Simulation summary

orthorhombic Hf₃WO₈ [Immm, orthorhombic] / r²SCAN / heat of formation -3.19 eV/atom